First-principles data

Calculations on the electrode reaction [VOCl2(H2O)3]⁺ + e⁻ = [VOCl2(H2O)3] in aqueous solution with PBE0-D3(BJ)/SMD//B3LYP-D4 with no outer waters and a literature proton hydration energy (remark: the same calculation in ωB97M-V/SMD missed its lab check; the method's mean absolute error on like measurements is 0.38 V) yield an E⁰ vs. standard hydrogen electrode of 1.96 V.
With r2SCAN+rVV10, we obtain for one Ar atom in Ta2O5 in the amorphous state (bottleneck geometry for a single cell: centre to nearest atom of the empty glass 1.9 Å, ring composition 5 Ta and 5 O, shortest guest–glass separation Ar···O 2.65 Å) (remark: not checked against measurements; a learned potential made the glass) a bottleneck energy of the easiest permeation path through the glass, relative to the permeant in vacuum of 1.49 eV, a migration barrier from the lowest-energy site to the highest saddle point on the most favorable path through the glass of 1.52 eV and a ZPVE contribution to the permeation energy barrier of 0.03 eV.
With ωB97M-V without VV10//ωB97X-D3(BJ), we obtain for gaseous MoBr5 (name: molybdenum pentabromide) a dipole moment μ of 1.98 D.
Calculations on MoO2Cl2 adsorbed on H-terminated Si(111), with one H on each top Si atom (0.87 intact molecules per nm²) with HSE06-D3//r2SCAN+rVV10 (remark: not checked against measurements; at best metastable, as a reacted form is lower in r2SCAN+rVV10) yield an E_ads (negative for stable adsorption) of -0.50 eV.
Calculations on a Ga atom (bonded to 4 O; 3.57 Å from the defect) at an O vacancy holding one H (charge -1; as H on metal; the missing O was bonded to 2 In and 2 Zn; nearest metals Zn at 2.0 Å, Zn at 2.1 Å, In at 2.1 Å, In at 2.3 Å and In at 3.7 Å) in amorphous In-Ga-Zn oxide (In:Ga:Zn = 5:1:6) with DFT-r2SCAN (remark: such values missed their lab check; a learned potential made the glass; metals trap two of the electrons, and in HSE06 such forms are almost never as stable as charge +1; includes a lasting rearrangement of the glass) yield a ⁷¹Ga quadrupole coupling constant (C_Q) of 28.5 MHz and a quadrupolar asymmetry parameter η_Q of 0.30.
With ωB97X-D3(BJ), we obtain for gaseous Nb(NtBu)⁻ (triplet, anion of: (tert-butylimido)niobium) a d(Nb–N) of 1.766 Å.
With optB88-vdW//rev-vdW-DF2, we obtain for the reaction Mo((CH3)3CN)2(N(CH3)2)* → Mo((CH3)3CN)2* + N(CH3)2* on Mo(111) (remark: this method puts whole depositions too far uphill) a reaction energy with each species adsorbed separately of -0.73 eV.
Calculations on the tantalum arsenide Ta5As4 (#87) (cell and coordinates from the r²SCAN meta-GGA) with r2SCAN + Boltzmann transport with a constant mean free path (remark: not checked against measurements) yield a transverse orbital magnetoresistance ratio averaged over three axes for field times mean free path of 100 T nm of 2.9 %, a transverse orbital magnetoresistance ratio averaged over three axes for field times mean free path of 1000 T nm of 67 %, a longitudinal orbital MR ratio [ρ(B) − ρ(0)]/ρ(0) at Bℓ = 100 T nm, three-axis mean of 2.0 % and a longitudinal orbital MR ratio [ρ(B) − ρ(0)]/ρ(0) at Bℓ = 1000 T nm, three-axis mean of 44 %.
Calculations on the palladium arsenide Pd2As (#36) (r²SCAN geometry, a < c < b setting) with LAK yield a resistivity–mean free path product for transport along a, constant-λ approximation of 25.4 ×10⁻¹⁶ Ω m², a resistivity–mean free path product for transport along b, constant-λ approximation of 24.3 ×10⁻¹⁶ Ω m², a resistivity–mean free path product for transport along c, constant-λ approximation of 25.9 ×10⁻¹⁶ Ω m² and a ρλ product (constant mean free path, from the direction-averaged conductivity) of 25.2 ×10⁻¹⁶ Ω m².
Calculations on Ta(110) surface alloy with 25 at.% Sb in the outermost layer with RPBE (remark: the added element's arrangement is assumed) yield a WF of 4.0 eV.
Calculations on the first intermediate in the aqueous cleavage of the Si-O bond of SiF3-OSi(OH)2F (a cluster model of SiO2) by acid hydrolysis with H3O⁺ (3 further explicit waters, etchant at 1 mol/L, associative path; at this point: adduct) with ωB97M-V/SMD//B3LYP-D4 yield a Wiberg bond order between the central Si and the leaving O of 0.67, a net atomic charge of the silicon centre from intrinsic atomic orbitals of 2.06 e and a leaving O atom charge (IAO) of -1.03 e.
Calculations on the recoil ejection of GeH2 from the surface of Si0.5Ge0.5(100)-(2×1):H surface (initially one H per dimer atom) with HF added at a coverage of 3.3 nm⁻² (1.22 nm² cell, 0 K, initial velocity along the outward normal given to the whole GeH2 unit, which is anchored by 2 Ge-Si bonds and whose Ge sits 3.16 Å below the top atom) with PBEsol on r2SCAN geometries (remark: not checked against measurements) yield an unrelaxed binding energy of GeH2 (cost of removal as a neutral unit, all atoms fixed) of 4.58 eV.
Calculations on non-polar orthorhombic (Pbcn) HfO2 (clamped to the polar phase's (001) plane at -2% biaxial strain, in its own lowest orientation) with HSE06 on r2SCAN+rVV10 geometries (remark: not checked against measurements) yield a relative energy with respect to the ferroelectric Pca2_1 film of -47.5 meV per formula unit.
Calculations on the gas-phase oxidative addition of CH3OH to RhCl(CO) to form RhH(CH3O)Cl(CO) with ωB97M-V//ωB97X-D3(BJ) yield an Eckart transmission coefficient at 100 °C for the highest-energy transition state of the singlet path of 2.5, an Eckart transmission coefficient at 200 °C for the highest-energy transition state of the singlet path of 1.7, an Eckart transmission coefficient at 300 °C for the highest-energy transition state of the singlet path of 1.4 and an Eckart transmission coefficient at 400 °C for the highest-energy transition state of the singlet path of 1.3.
Calculations on the gas-phase dissociation RhMe(CO) → RhMe + CO with PBE0-D3(BJ)//ωB97X-D3(BJ) (remark: not checked against measurements; a ground state's spin is unsure) yield a ΔE_diss(0 K) of 2.13 eV.
With ωB97M-V//ωB97X-D3(BJ), we obtain for the ligand-exchange pathway from IrH(CO)4 + AlCl3 to IrCl(CO)4 + AlHCl2 in the gas phase (remark: not checked against measurements) a Δ_rH(298 K) of 148.9 kJ/mol, a reaction free energy ΔG at 100 °C and 1 bar of 145.8 kJ/mol, a reaction free energy ΔG at 200 °C and 1 bar of 145.0 kJ/mol, a reaction free energy ΔG at 300 °C and 1 bar of 144.3 kJ/mol and a reaction free energy ΔG at 400 °C and 1 bar of 143.5 kJ/mol.
Calculations on the aqueous conversion of [Hf(C2O4)(OH)2(H2O)3] (pentagonal bipyramidal, singlet, ligand bound by 2 carboxyl O) to [Hf(C2O4)(OH)2(H2O)2] (octahedral, singlet, ligand bound by 2 carboxyl O) (balanced by liquid water; ligand, in any protonation state: oxalate) with LC-ωPBE-D3(BJ)/SMD//B3LYP-D4 with no outer waters (remark: not checked against measurements) yield a ΔG° at 25 °C of -6.0 kJ/mol.
Calculations on wurtzite GaN containing 33.3 at.% scandium relative to total cations (zero pressure, single Ga32Sc16N48 SQS realization, uniform (no nucleation or domain walls) switching through the layered hexagonal structure) with DFT (LDA) (remark: the same calculation in r2SCAN+rVV10 missed its lab check; real films switch at far lower fields) yield an intrinsic E_c from the steepest slope of the path (forward) of 17.9 MV/cm and a theoretical intrinsic coercivity from the steepest slope of the polarization-reversal path, backward of 17.8 MV/cm.
Calculations on the hcp-Ru asymmetric 86° (8 -9 1 5)/(4 -3 -1 -15) grain boundary with O impurities (lowest-energy configuration from the search, coverage 1.93 nm⁻²) with DFT-PBEsol (remark: not checked against measurements; the solute changed the boundary's structure) yield an E_seg relative to the most stable site in bulk Ru, averaged per solute atom (negative if bound) of -2.83 eV.
With HSE06 on r2SCAN geometries, we obtain for β-phase Ga2O3 (C2/m) doped on Ga sites to Hf/(Hf + Ga) = 2.5 at.% (9.5×10²⁰ Hf atoms/cm³) (neutral dopants periodically arranged on sites with 6-fold oxygen coordination, undoped lattice constants from r2SCAN, SOC omitted) (remark: this method missed its lab check) a calculated Δ(E_C − E_V) of the pristine host with the same density n of jellium-compensated electrons of -0.108 eV, an increase in the absorption threshold energy on adding the same number of electrons to the undoped host in jellium of 0.978 eV, an optical effective mass m*_opt of the dopant-free host with as many extra electrons and a uniform neutralizing background of 0.404 m_0 and an unscreened plasma frequency of the undoped host with the same number of electrons in a jellium background of 1.80 eV.
Calculations on the V_Si defect in sinoite (disilicon dinitride oxide) (N↑ − N↓ equivalent to 0 μB at q = 0 and 1 μB at q = -1, higher-lying local minimum at q = -1) with HISS (remark: one charge is never the lowest (negative U); such values missed their lab check) yield a vertical transition energy for radiative electron capture, initial charge state 0 of 2.60 eV, a vertical optical transition energy for electron ionization at q = -1 of 5.11 eV, a vertical photoluminescence energy for hole capture at charge -1 of 2.32 eV and an E_abs for hole photoemission to the valence band from q = 0 (vertical) of 4.83 eV.
Calculations on gaseous P(OEt) (name: ethoxophosphorus) with binary-encounter-Bethe (BEB) theory on Hartree-Fock orbitals with an ωB97M-V threshold (remark: not checked against measurements) yield a total cross section for ionization by electron impact at 50 eV of 9.44 Å², a total cross section for ionization by electron impact at 70 eV of 10.0 Å², a total cross section for ionization by electron impact at 100 eV of 9.76 Å², a total cross section for ionization by electron impact at 200 eV of 7.75 Å², a total cross section for ionization by electron impact at 500 eV of 4.55 Å² and a total cross section for ionization by electron impact at 1000 eV of 2.76 Å².
With PBE0-D3(BJ) on r2SCAN+rVV10 geometries, we obtain for one N2 molecule in organosilicate glass (SiCOH) with CH2 as a quarter of its bridges (modelled as Si32C16O48H32) (at one cell's lowest site, centred 2.7 Å from the nearest atom of the undisturbed glass, closest contact N to H 2.58 Å) (remark: not checked against measurements; the glass is a bond-switching model) a dissolution energy (referenced to the free gas, negative if favorable) of -0.28 eV.
Calculations on an N atom (in C6H23HfN6Ti; bonded to 2 C and Ti; one of 3 alike) of the adsorbed product of the step Hf-N-H* + Ti(NMe2)4 → Hf-N-Ti(NMe2)3* + HNMe2 (earlier: HfCl4 binds at N-H and loses Cl as HCl, then NH3 replaces the grafted group's Cl with NH2, releasing HCl (three times)) on β-Si3N4 (0001) facet functionalized with NH2 at 6.0/nm² and NH at 6.0/nm² (θ = 0.67 nm⁻²) with r2SCAN ΔSCF on r2SCAN+rVV10 geometries (remark: not checked against measurements; the product may have lower forms) yield a N 1s core-electron binding energy shift ΔCEBE relative to N with 2 C and Ti as bonded neighbours in Ti(NMe2)4 vapour of -1.85 eV, an initial-state part of the N 1s shift (relative to N bonded to 2 C and Ti in gaseous Ti(NMe2)4) of -1.06 eV and a final-state (screening) part of the N 1s shift (relative to N bonded to 2 C and Ti in gaseous Ti(NMe2)4) of -0.79 eV.